Calculated properties

DFT-r2SCAN predicts that tetragonal InGePN4 (I-4, No. 82) has a ρ_calc of 5.24 g/cm3, an energy relative to competing phases of -97 meV atom⁻¹ and a crystal binding energy relative to isolated atoms of 4.46 eV/atom.

DFT-HSE06 gives rhombohedral InNaSeS (R3m, No. 160) a computed energy band gap of 2.09 eV.

a learned potential, on a structure that the potential relaxed and DFT didn't predicts that orthorhombic LiNaSi3O7 (C2221, No. 20) has an equilibrium volume V_0 from ML force field relaxation only (no DFT relaxation) of 12.33 A^3/atom, a ΔE_f with both energy and relaxation from an ML potential instead of DFT of -2.948 eV/atom and a MLIP energy above competing phases (MLIP-relaxed structure, no DFT relaxation) of 43 meV atom⁻¹.

DFT-HSE06 predicts that cubic LiNa2Sb (F-43m, No. 216) has a V/N of 22.9 A^3/atom.

DFT-r2SCAN predicts that cubic CoLiCsF4 (F-43m, No. 216) has a formation energy of -2.63 eV/atom.

DFT-r2SCAN gives cubic Fe8Ti7Ce (Pm-3m, No. 221) a net magnetization of 0.34 Bohr magnetons per atom.

HSEsol gives orthorhombic PdIBr (Pmn21, No. 31) a V/N of 32.9 A^3/atom.

DFT-r2SCAN gives monoclinic LiCsF2 (C2/c, No. 15) a ρ_calc of 4.17 g/cm3, an energy relative to competing phases of -5 meV atom⁻¹ and a crystal binding energy relative to isolated atoms of 4.02 eV/atom.

DFT-HSE06 predicts that cubic LaLiRb2Br6 (Fm-3m, No. 225) has a computed smallest direct band-gap energy E_g,dir of 5.33 eV.

r2SCAN+rVV10 gives triclinic Ga2LiIBr6 (P1, No. 1) a bulk modulus K of 8 GPa.

DFT-r2SCAN gives NaTl-type GaLi a bulk modulus K of 51 GPa.

DFT-r2SCAN gives cubic MgLa3N (Pm-3m, No. 221) a formation energy of -0.71 eV/atom.

DFT-PBE predicts that tetragonal Pt3Mn2 (I4/mmm, No. 139) has a maximum on-site magnetic moment of 3.58 Bohr magnetons, a μ_0M of 0.00 T, a Fermi-level spin polarization magnitude of 0.0 % and a ferromagnetic stabilization energy relative to the lowest competing magnetic order of -298.7 meV per magnetic atom.

DFT-PBE predicts that RbVF6 (Fm-3m) has a ρ_calc of 2.06 g/cm3, an energy relative to competing phases of -167 meV atom⁻¹ and a crystal binding energy relative to isolated atoms of 4.51 eV/atom.

r2SCAN+rVV10 predicts that tetragonal Eu2Cs2OTe2 (I4/mmm, No. 139) has a formation energy of -1.94 eV/atom.

DFT-r2SCAN predicts that Ba7Mn16P16 (P4/mmm) has a formation energy of -0.99 eV/atom.

DFT-r2SCAN predicts that hexagonal Pb4Pd3Na2 (P6/mmm, No. 191) has a ρ_calc of 8.73 g/cm3, an energy relative to competing phases of 39 meV atom⁻¹ and an electronic DOS g(E_F) of 0.57 per eV per atom.

DFT-r2SCAN gives hexagonal NiBa8 (P-6m2, No. 187) a maximum on-site magnetic moment of 0.10 Bohr magnetons, a μ_0M of 0.00 T and a Fermi-level spin polarization magnitude of 40 %.

DFT-PBE gives cryolite-type InNa3F6 a ρ_calc of 3.47 g/cm3, an energy relative to competing phases of -43 meV atom⁻¹ and a crystal binding energy relative to isolated atoms of 3.93 eV/atom.

DFT-r2SCAN predicts that Ba2TiO4 (C2/m) has a net magnetization of 0.00 Bohr magnetons per atom.

r2SCAN+rVV10 gives monoclinic UO2(OH)2·H2O (Cc, No. 9) a formation energy of -1.90 eV/atom. Measurements on UO3(H2O)2 (β, schoepite) find a formation enthalpy of -436.4 kcal/mol (298 K).

DFT-r2SCAN predicts that tetragonal Mn2Ca3As2F4 (I4/mmm, No. 139) has a formation energy of -2.73 eV/atom.

r2SCAN+D4 gives orthorhombic S2Cl2 (Fdd2, No. 43) a lattice energy (E_latt) of 43.9 kJ mol⁻¹.

DFT-HSE06 gives Y3SbTe3 (R3m) a computed smallest direct band-gap energy E_g,dir of 1.62 eV.

GW (G0W0 from HSE06) gives zincblende ZnS (start: HSE06) a computed energy band gap of 3.99 eV. Experiment gives it a band gap of 3.6 eV (sphalerite, at Γ).

DFT-r2SCAN gives triclinic Mn3NaO6 (P1, No. 1) a V/N of 10.8 A^3/atom.

DFT-HSE06 gives rhombohedral InLu3O6 (R3, No. 146) a computed energy band gap of 5.00 eV.

DFT-PBE gives rutile ZnF2 a computed energy band gap of 3.52 eV. As measured, it has a band gap of 7.0 eV.

r2SCAN+rVV10 predicts that CsAlTi2O6 (P-1) has a V/N of 13.8 A^3/atom.

G0W0 from r2SCAN gives monoclinic Ni2NaKO4 (C2/m, No. 12) (start: r²SCAN) a r2SCAN+G0W0 band gap of 1.16 eV, a spin-conserving E_g^dir (G0W0/r²SCAN) of 1.42 eV, an exchange splitting of the conduction band minimum from G0W0 on top of r2SCAN of 0.00 eV and a quasiparticle spin splitting of the VB edge in r²SCAN-based G_0W_0 of 0.00 eV.

DFT-r2SCAN gives zincblende BeS a formation energy of -1.22 eV/atom. Experimentally, it has a formation enthalpy of -56.1 kcal/mol (298 K).

r2SCAN+rVV10 predicts that tetragonal Ag2LiPS4 (I-42m, No. 121) has a ρ_calc of 4.15 g/cm3, an energy relative to competing phases of 31 meV atom⁻¹ and a crystal binding energy relative to isolated atoms of 3.47 eV/atom.